Calculated properties

Within r²SCAN+rVV10//rev-vdW-DF2, AlI3_ads on copper (111) (remark: the same calculation in rev-vdW-DF2 missed its lab check) is found to have a chemisorption or physisorption energy (negative if bound) of -2.89 eV and a formation energy referenced to solid Al and gas-phase HI and H2 of -5.73 eV.
Within r²SCAN+rVV10, H2O2 adsorbed on silanol-terminated α-cristobalite SiO2(101), 4.9 single (non-geminal) silanols per nm² (coverage 0.61 per nm², intact) (remark: this method missed its lab check) is found to have an E_slab+ads − E_slab − E_ads,free of -0.75 eV.
SiF4 on Si(100)-(2×1) bearing a NH2–H pair on every dimer in the same-side (non-alternating) arrangement along the row (coverage 0.85 per nm², intact) was studied in HSE06-D3//r²SCAN+rVV10 (remark: not checked against measurements), where its E_slab+ads − E_slab − E_ads,free equals -0.65 eV.
Within RPBE//rev-vdW-DF2, MoBr4 on Mo(110) with 23.2 preadsorbed B atoms per nm² (1.12 nm² cell) (remark: the same calculation in rev-vdW-DF2 missed its lab check on clean surfaces) is found to have a chemisorption or physisorption energy (negative if bound) of 0.41 eV.
Within r²SCAN+rVV10, SiHMe3 adsorbed on Ru(0001), with a quarter layer of O in hcp hollows (2×2) (coverage 0.99 per nm², intact) (remark: not checked against measurements; at best metastable, as a reacted form is lower in r2SCAN+rVV10) is found to have an E_slab+ads − E_slab − E_ads,free of -1.37 eV.
EtOH adsorbed on GaN(0001), with NH2 on three in four of the top Ga atoms and NH3 on the rest (coverage 0.95 per nm², intact) was studied in ωB97M-V//r²SCAN+rVV10 (remark: not checked against measurements; the slab has an unscreened polarization field), where its E_slab+ads − E_slab − E_ads,free equals -0.44 eV.
SiMe(NMe2)3 adsorbed on hydroxylated α-Al2O3(0001), with 15.3 bridging OH per nm² (coverage 0.73 per nm², intact) was studied in RPBE-D3//r²SCAN+rVV10 (remark: not checked against measurements), where its E_slab+ads − E_slab − E_ads,free equals -0.87 eV.
SiH4 on non-crystalline HfO2 with 6.7 F per nm² (coverage 0.84 per nm², intact) was studied in HSE06-D3//r²SCAN+rVV10 (remark: not checked against measurements; one small patch, and a learned potential made the glass; the surface is metastable, as it has a lower form), where its E_slab+ads − E_slab − E_ads,free equals -0.57 eV.
Within rev-vdW-DF2//r²SCAN+rVV10, SiHMe3 adsorbed on β-Si3N4(0001) with 6.0 OH and 6.0 NH per nm² (coverage 0.67 per nm², intact) (remark: not checked against measurements; the surface is metastable, as it has a lower form) is found to have an E_slab+ads − E_slab − E_ads,free of -0.49 eV.
benzene adsorbed on bare W(110) (coverage 0.88 per nm², intact) was studied in vdW-DF2 (remark: the same calculation in r2SCAN+rVV10 missed its lab check), where its E_slab+ads − E_slab − E_ads,free equals -0.73 eV.
Mo(CO)6 adsorbed at the bare (-111) face of monoclinic ZrO2 (coverage 0.75 per nm², intact) was studied in r²SCAN+rVV10 (remark: not checked against measurements), where its E_slab+ads − E_slab − E_ads,free equals -1.41 eV.
ZrCl4 adsorbed on a freestanding MoS2 monolayer with one S vacancy per 16 top-layer S sites (coverage 0.72 per nm², intact) was studied in r²SCAN+rVV10 (remark: not checked against measurements), where its E_slab+ads − E_slab − E_ads,free equals -0.53 eV.
Within vdW-DF2, HCl adsorbed on bare Rh(111) (coverage 1.01 per nm², intact) (remark: the same calculation in r2SCAN+rVV10 missed its lab check; at best metastable, as a reacted form is lower in r2SCAN+rVV10) is found to have an E_slab+ads − E_slab − E_ads,free of -0.20 eV.
Within r²SCAN+rVV10, tBuOH adsorbed on Ir(111), with a quarter layer of O in fcc hollows (2×2) (coverage 0.98 per nm², intact) (remark: not checked against measurements) is found to have an E_slab+ads − E_slab − E_ads,free of -1.20 eV.
Within rev-vdW-DF2//r²SCAN+rVV10, ZnCl2 adsorbed on hydroxylated wurtzite ZnO(0001), with 5.6 bridging OH per nm² (coverage 0.92 per nm², intact) (remark: not checked against measurements; the slab has an unscreened polarization field; a bond of the surface opens) is found to have an E_slab+ads − E_slab − E_ads,free of -2.40 eV.
cyclo[C(CH2CH3)(SiH3)CHCHCHCH] adsorbed on Ni/Si-terminated NiSi(010) (axes b < a < c) was studied in optB88-vdW//rev-vdW-DF2 (remark: the same calculation in rev-vdW-DF2 missed its lab check), where its chemisorption or physisorption energy (negative if bound) equals -2.50 eV and its formation energy referenced to gas-phase CH4, SiH4 and H2 equals 4.68 eV.
1,2,4-triazole adsorbed on TiN(111), with a full layer of NH in the places of the next N (coverage 1.08 per nm², intact) was studied in r²SCAN+rVV10 (remark: not checked against measurements; an idealized termination), where its E_slab+ads − E_slab − E_ads,free equals -0.55 eV.
CoCp(CO)2 adsorbed on Si-terminated CoSi2(111) was studied in r²SCAN+rVV10//rev-vdW-DF2 (remark: the same calculation in rev-vdW-DF2 missed its lab check), where its chemisorption or physisorption energy (negative if bound) equals -1.62 eV and its formation energy ΔEf with respect to solid cobalt and gaseous CH4, H2O and H2 equals 9.60 eV.